Computed values

Task: estimate the r2SCAN+U+rVV10 result for VMg2Cl6 in C2/m, no. 12.
Answer: total magnetic moment per atom 0.00 μB per atom

Task: estimate the r2SCAN+U result for beta-NiB4O7.
Answer: total magnetic moment per atom 0.00 μB per atom

Task: estimate the DFT-r2SCAN result for Mo3S4 in P-1.
Answer: total magnetic moment per atom 0.00 μB per atom

Q: What does r2SCAN+rVV10 give for 1T-VSe2?
A: The total magnetic moment per atom is 0.36 μB per atom.